Calculated properties

When PtVTe₃S [P3m1] is calculated with rVV10, the elastic constant C13 is 29.91 GPa, the elastic constant C33 is 45.63 GPa, the elastic constant C44 is 15.97 GPa, the largest local magnetic moment (spin contribution) is 1.677 Bohr magnetons and the νH is 0.323. When AgNaSn2I6 [R3] is calculated with DFT (PBEsol), the elastic constant C13 is 19.26 GPa, the elastic constant C33 is 31.32 GPa, the elastic constant C44 is 8.01 GPa, the νH is 0.376, the vL (polycrystal) is 2.361 km s⁻¹ and the S-wave velocity of the polycrystalline material is 1.053 km s⁻¹. We ran DFT-LDA on ordered AlAs₀.₂₅P₀.₇₅ [P3m1] and found that its elastic constant C13 is 44.68 GPa, its elastic constant C33 is 172.3 GPa, its elastic constant C44 is 35.57 GPa, its νH is 0.281, its Vickers hardness predicted by an empirical model is 6.662 GPa and its vL (polycrystal) is 7.223 km s⁻¹. When NaLiAl₂Te₄ [I4̄] is calculated with DFT (PBEsol), the elastic constant C13 is 23.97 GPa, the elastic constant C33 is 25.59 GPa, the elastic constant C44 is 13.33 GPa, the νH is 0.361, the vL (polycrystal) is 3.090 km s⁻¹ and the S-wave velocity of the polycrystalline material is 1.439 km s⁻¹. We ran DFT (PBEsol) on MgCd₂F₆ [P3̄1m] and found that its elastic constant C13 is 69.50 GPa, its elastic constant C33 is 86.76 GPa, its elastic constant C44 is 43.00 GPa, its νH is 0.338, its vL (polycrystal) is 4.983 km s⁻¹ and its S-wave velocity of the polycrystalline material is 2.466 km s⁻¹. When CsNaMgSe₂ [I4̄m2] is calculated with DFT (PBEsol), the elastic constant C13 is 11.21 GPa, the elastic constant C33 is 28.90 GPa, the elastic constant C44 is 7.63 GPa, the median optical transition energy is 5.533 eV, the νH is 0.265 and the vL (polycrystal) is 3.082 km s⁻¹. When CdBe4Te5 [I-4m2] is calculated with DFT (PBEsol), the elastic constant C13 is 40.68 GPa, the elastic constant C33 is 91.52 GPa, the elastic constant C44 is 37.60 GPa, the νH is 0.262, the vL (polycrystal) is 4.255 km s⁻¹ and the S-wave velocity of the polycrystalline material is 2.416 km s⁻¹. We ran DFT (PBEsol) on Mg₂AlIn₃O₈ [R3̄m] and found that its elastic constant C13 is 92.18 GPa, its elastic constant C33 is 264.8 GPa, its elastic constant C44 is 62.62 GPa, its νH is 0.306, its vL (polycrystal) is 6.613 km s⁻¹ and its S-wave velocity of the polycrystalline material is 3.499 km s⁻¹. We ran DFT (PBEsol) on BaSnTe₂ [R3̄m] and found that its elastic constant C13 is 32.06 GPa, its elastic constant C33 is 58.51 GPa, its elastic constant C44 is 34.61 GPa, its νH is 0.276, its vL (polycrystal) is 3.341 km s⁻¹ and its S-wave velocity of the polycrystalline material is 1.859 km s⁻¹. We ran HSE06 hybrid DFT on HgBe₄S₅ [I4̄m2] and found that its elastic constant C13 is 65.25 GPa, its elastic constant C33 is 153.0 GPa, its elastic constant C44 is 60.97 GPa, its νH is 0.257, its vL (polycrystal) is 6.247 km s⁻¹ and its S-wave velocity of the polycrystalline material is 3.573 km s⁻¹. We ran DFT (PBEsol) on ZrHfRu [I4mm] and found that its elastic constant C13 is 104.2 GPa, its elastic constant C33 is 223.5 GPa, its elastic constant C44 is 71.33 GPa, its isotropically averaged Drude plasma energy is 4.560 eV, its bare in-plane plasma frequency ωp,ab is 5.110 eV and its free-carrier plasma energy in the c direction is 3.189 eV. When InAsS₄ [I4̄] is calculated with DFT (PBEsol), the elastic constant C13 is 17.36 GPa, the elastic constant C33 is 29.31 GPa, the elastic constant C44 is 16.07 GPa, the νH is 0.255, the vL (polycrystal) is 2.987 km s⁻¹ and the S-wave velocity of the polycrystalline material is 1.712 km s⁻¹. When La₂IrAg [P4/mmm] is calculated with HSE06 hybrid DFT, the elastic constant C13 is 62.76 GPa, the elastic constant C33 is 118.1 GPa, the elastic constant C44 is 23.75 GPa, the νH is 0.352, the vL (polycrystal) is 3.447 km s⁻¹ and the S-wave velocity of the polycrystalline material is 1.647 km s⁻¹. We ran DFT (PBEsol) on Ca2PdIn [P4/mmm] and found that its elastic constant C13 is 42.45 GPa, its elastic constant C33 is 54.09 GPa, its elastic constant C44 is 30.16 GPa, its νH is 0.306, its vL (polycrystal) is 3.836 km s⁻¹ and its S-wave velocity of the polycrystalline material is 2.027 km s⁻¹. When Y₂OH₄ [R3̄m] is calculated with HSEsol, the elastic constant C13 is 45.35 GPa, the elastic constant C33 is 206.9 GPa, the elastic constant C44 is 59.98 GPa, the νH is 0.247, the vL (polycrystal) is 6.495 km s⁻¹ and the S-wave velocity of the polycrystalline material is 3.765 km s⁻¹. We ran HSE06 hybrid DFT on MgSc₂Ni [P4/mmm] and found that its elastic constant C13 is 48.31 GPa, its elastic constant C33 is 77.78 GPa, its elastic constant C44 is 48.13 GPa, its νH is 0.267, its vL (polycrystal) is 5.671 km s⁻¹ and its S-wave velocity of the polycrystalline material is 3.197 km s⁻¹. We ran DFT (PBEsol) on Ag₂AuIn [P4/mmm] and found that its elastic constant C13 is 95.77 GPa, its elastic constant C33 is 135.0 GPa, its elastic constant C44 is 34.02 GPa and its νH is 0.399. When InAl₂AsP₂ [P3m1] is calculated with HSE06 hybrid DFT, the elastic constant C13 is 40.87 GPa, the elastic constant C33 is 153.8 GPa, the elastic constant C44 is 37.14 GPa, the νH is 0.269, the Vickers hardness predicted by an empirical model is 6.406 GPa and the vL (polycrystal) is 6.040 km s⁻¹. We ran DFT (PBEsol) on MgY₂HfO₆ [R3̄] and found that its elastic constant C13 is 37.29 GPa, its elastic constant C33 is 122.8 GPa, its elastic constant C44 is 47.40 GPa, its νH is 0.243, its vL (polycrystal) is 5.673 km s⁻¹ and its S-wave velocity of the polycrystalline material is 3.307 km s⁻¹. When CaMg₅As₄ [P3̄m1] is calculated with HSE12, the elastic constant C13 is 27.36 GPa, the elastic constant C33 is 97.87 GPa, the elastic constant C44 is 31.53 GPa, the νH is 0.269, the vL (polycrystal) is 5.332 km s⁻¹ and the S-wave velocity of the polycrystalline material is 2.999 km s⁻¹. When AuAlS₂ [R3̄m] is calculated with rev-vdW-DF2, the elastic constant C13 is 49.33 GPa, the elastic constant C33 is 329.4 GPa, the elastic constant C44 is 11.79 GPa, the νH is 0.338, the vL (polycrystal) is 4.460 km s⁻¹ and the S-wave velocity of the polycrystalline material is 2.205 km s⁻¹. When CsZnSb [P6̄m2] is calculated with DFT (PBEsol), the elastic constant C13 is 7.13 GPa, the elastic constant C33 is 39.06 GPa, the elastic constant C44 is 11.24 GPa, the νH is 0.232, the vL (polycrystal) is 3.154 km s⁻¹ and the S-wave velocity of the polycrystalline material is 1.862 km s⁻¹. We ran DFT-LDA on Bi₄Sb₂S₃ [P3̄m1] and found that its elastic constant C13 is 34.40 GPa, its elastic constant C33 is 58.05 GPa, its elastic constant C44 is 41.59 GPa and its νH is 0.248. We ran DFT (PBEsol) on VIr₂Zn [P4/mmm] and found that its elastic constant C13 is 214.6 GPa, its elastic constant C33 is 290.9 GPa, its elastic constant C44 is 138.5 GPa, its νH is 0.318, its vL (polycrystal) is 5.039 km s⁻¹ and its S-wave velocity of the polycrystalline material is 2.602 km s⁻¹. We ran DFT (PBEsol) on Na₂BaSrSb₂ [P4̄m2] and found that its elastic constant C13 is 15.28 GPa, its elastic constant C33 is 43.91 GPa, its elastic constant C44 is 9.22 GPa, its νH is 0.303, its vL (polycrystal) is 3.267 km s⁻¹ and its S-wave velocity of the polycrystalline material is 1.736 km s⁻¹. We ran DFT (PBEsol) on ordered LuW₀.₅Mo₀.₅ [P4mm] and found that its elastic constant C13 is 48.71 GPa, its elastic constant C33 is 123.5 GPa, its elastic constant C44 is 46.38 GPa, its isotropically averaged Drude plasma energy is 4.367 eV, its bare in-plane plasma frequency ωp,ab is 4.619 eV and its free-carrier plasma energy in the c direction is 3.814 eV. When NaAlSe₂ [R3̄m] is calculated with DFT (PBEsol), the elastic constant C13 is 22.93 GPa, the elastic constant C33 is 83.16 GPa, the elastic constant C44 is 26.69 GPa, the νH is 0.233, the vL (polycrystal) is 4.800 km s⁻¹ and the S-wave velocity of the polycrystalline material is 2.831 km s⁻¹. When Nb₃Ru [P4/mmm] is calculated with r2SCAN meta-GGA, the elastic constant C13 is 141.9 GPa, the elastic constant C33 is 341.5 GPa, the elastic constant C44 is 70.93 GPa, the νH is 0.345, the vL (polycrystal) is 5.785 km s⁻¹ and the S-wave velocity of the polycrystalline material is 2.812 km s⁻¹. When ordered Mg₀.₂Zn₀.₈O [I4̄m2] is calculated with DFT (PBEsol), the elastic constant C13 is 125.8 GPa, the elastic constant C33 is 161.2 GPa, the elastic constant C44 is 66.17 GPa, the νH is 0.366, the vL (polycrystal) is 6.131 km s⁻¹ and the S-wave velocity of the polycrystalline material is 2.816 km s⁻¹. We ran DFT (PBEsol) on Li₂NbSbO₆ [R3̄] and found that its elastic constant C13 is 105.0 GPa, its elastic constant C33 is 265.9 GPa, its elastic constant C44 is 116.4 GPa, its νH is 0.225, its vL (polycrystal) is 7.405 km s⁻¹ and its S-wave velocity of the polycrystalline material is 4.413 km s⁻¹. When Li₂Cu₂TiS₄ [I4̄2m] is calculated with HISS, the elastic constant C13 is 26.43 GPa, the elastic constant C33 is 52.22 GPa, the elastic constant C44 is 14.73 GPa, the νH is 0.286, the vL (polycrystal) is 4.774 km s⁻¹ and the S-wave velocity of the polycrystalline material is 2.613 km s⁻¹. We ran HSE03 on MgMnCo₂ [P4/mmm] (remark: doubtful: it relaxed to a cell whose proportions differ from the given one's by over 8%) and found that its elastic constant C13 is 42.84 GPa, its elastic constant C33 is 116.2 GPa, its elastic constant C44 is 62.73 GPa, its largest local magnetic moment (spin contribution) is 4.117 Bohr magnetons, its νH is 0.211 and its vL (polycrystal) is 4.955 km s⁻¹.